Simulation summary

| crystal | space group | case | theory | remark | result |
|---|---|---|---|---|---|
| Cu₅Ag₄ | I4/mmm, #139 | - | OFR2 | doubtful: it includes the strain energy of another functional's geometry | formation energy 0.1 eV/atom |
| La3YIn4 | P4/mmm | - | MACE-MPA-0 (machine-learned potential) | - | bulk modulus 49 GPa |
| Sn₂PdLu | P4/nmm, #129 | - | r2SCAN | - | density of states within about 0.2 eV of the Fermi level 0.478 states/eV per atom |
| PtTi₂Se₆ | C2/m, #12 | pressure: 1.5 GPa | r2SCAN+D3(BJ) | - | lattice constant a 15.56 Å; lattice constant b 3.583 Å; lattice constant c 7.257 Å; density 6.548 g/cm³; mean distance to the nearest neighbour 2.519 Å; shortest distance from Se to its first shell of neighbours 2.506 Å |
| VRb₂I₅Br | I4mm, #107 | - | LDA | - | magnetic moment 0.1 μB/atom |
| Al₅Cu₃Pt₂ | P4/mmm, #123 | uniaxial [110] strain of +3.6%, laterally clamped | r2SCAN | - | mean distance to the nearest neighbour 2.596 Å; shortest distance from Al to its first shell of neighbours 2.577 Å; longest distance from Al to its first shell of neighbours 3.146 Å |
| PbHf₅Se₈ | C2/m, #12 | (100)-plane biaxial strain: +2%, cell clamped out of plane | rVV10 | - | density of states within about 0.4 eV of the Fermi level 0.530 states/eV per atom; energy relative to the unstrained cell 8.064 meV/atom; mean in-plane stress, positive in tension 2.493 GPa |
| Fe9Co2Ni | P4/mmm | - | LDA | without LO-TO splitting | highest zone-center phonon 333 cm-1 |
| YCuTe2 | C2/m | - | HSE12s | - | computed smallest direct gap 1.337 eV; hole mass (harmonic mean over directions) 0.337 m_e |
| Ir₂W₃Ta | Cmmm, #65 | - | r2SCAN | - | computed band gap 0.0 eV |
| Nb3VAu2 | P1 | - | HSE06 | - | formation energy -0.1 eV/atom |
| Mo₃S₄Te₂ | P-3m1, #164 | - | rev-vdW-DF2 | - | volume 20 Å³/atom |